Formula & Space group & Case & Method & Remark & Result \\
\hline
Mo & Im-3m & interstitial H paired with Mn substituting for Mo, 108-site supercell, 1.75 Å apart, sharing 2 host neighbours, H beside 3 Mo & r2SCAN & not checked against measurements; the functionals find different magnetic states; this functional magnetizes the host in some of these cells, perhaps spuriously & binding energy (positive for attraction) 0.276 eV \\
Ru & P63/mmc & Ti_Ru–S_Ru defect pair, 96-site supercell, 3.75 Å apart, on lattice sites 4.27 Å apart, sharing 3 host neighbours & r2SCAN & this method missed its lab check on indium's pairs in Cu and Ag & binding energy (positive for attraction) -0.020 eV \\
single Hf atom on free-standing monolayer 1H-MoSe2 with a V_MoSe6 vacancy complex (one Mo and its six Se neighbours missing) & - & - & RPBE on r2SCAN+rVV10 geometries & the same calculation in r2SCAN+rVV10 missed its lab check; the empty opening is metastable & E_ads at the most favorable site, referenced to the isolated atom, positive for binding 8.57 eV; ΔE_TS for atom permeation, referenced to the gas-phase atom -8.13 eV; lowest-energy-site energy with respect to an adatom on the pristine monolayer -7.10 eV; saddle-point energy for permeation through the sheet, relative to an adatom on the pristine sheet -6.66 eV \\
Co & Fm-3m & F-O complex (off-center substitutional F at the Co site, interstitial O), 108-site supercell & RPBE on rescaled r2SCAN geometries & not checked against measurements; may include binding to the vacancy beside F; the interaction reaches far, so further shells and periodic images may matter & binding energy (most stable structure identified, positive for attraction and negative for repulsion) 1.038 eV \\